First-principles data

* La2GeBr2 in P-3m1: PET-OMAD-S+D3(BJ) (machine-learned potential) (remark: doubtful: it relaxed to a cell whose proportions differ from the given one's by over 8%) single-crystal elastic constant C44 28.23 GPa, Poisson's ratio (Voigt–Reuss–Hill average) 0.317
* intermetallic Ru7Mo3 in P-6m2: PET-OMat-S (machine-learned potential) single-crystal elastic constant C44 118.3 GPa, Poisson's ratio (Voigt–Reuss–Hill average) 0.307, longitudinal acoustic velocity (polycrystalline average) 6.110 km s⁻¹, speed of sound (shear waves, polycrystal) 3.227 km s⁻¹, Debye temperature from elastic wave velocities 441.9 K
* intermetallic ScMn3Pt12 in P4/mmm: MACE-MPA-0 (machine-learned potential) single-crystal elastic constant C44 110.4 GPa, Poisson's ratio (Voigt–Reuss–Hill average) 0.327, longitudinal acoustic velocity (polycrystalline average) 4.453 km s⁻¹, speed of sound (shear waves, polycrystal) 2.260 km s⁻¹, Debye temperature from elastic wave velocities 302.8 K
* Mg4ZnS4Se in R3m: SevenNet-0 (machine-learned potential) single-crystal elastic constant C44 19.39 GPa, Poisson's ratio (Voigt–Reuss–Hill average) 0.316, longitudinal acoustic velocity (polycrystalline average) 5.618 km s⁻¹, speed of sound (shear waves, polycrystal) 2.916 km s⁻¹, Debye temperature from elastic wave velocities 340.7 K
* Cd3Zn4S3Te4 in R3m: PET-OMat-S (machine-learned potential) single-crystal elastic constant C44 15.67 GPa, Poisson's ratio (Voigt–Reuss–Hill average) 0.324, longitudinal acoustic velocity (polycrystalline average) 3.638 km s⁻¹, speed of sound (shear waves, polycrystal) 1.857 km s⁻¹, Debye temperature from elastic wave velocities 203.8 K
* Li2Cd2PSb in R3m: DFT-r2SCAN single-crystal elastic constant C44 29.92 GPa, Poisson's ratio (Voigt–Reuss–Hill average) 0.244, longitudinal acoustic velocity (polycrystalline average) 4.251 km s⁻¹, speed of sound (shear waves, polycrystal) 2.472 km s⁻¹, Debye temperature from elastic wave velocities 292.4 K
* HfTi4N5 (hafnium titanium nitride) in I4/mmm: GFN1-xTB (tight binding) single-crystal elastic constant C44 100.6 GPa, Poisson's ratio (Voigt–Reuss–Hill average) 0.288, longitudinal acoustic velocity (polycrystalline average) 6.891 km s⁻¹, speed of sound (shear waves, polycrystal) 3.761 km s⁻¹, Debye temperature from elastic wave velocities 592.1 K
* Sc4Sb2GeP in P-3m1: MACE-MPA-0 (machine-learned potential) single-crystal elastic constant C44 60.43 GPa, Poisson's ratio (Voigt–Reuss–Hill average) 0.308, longitudinal acoustic velocity (polycrystalline average) 4.750 km s⁻¹, speed of sound (shear waves, polycrystal) 2.503 km s⁻¹, Debye temperature from elastic wave velocities 295.4 K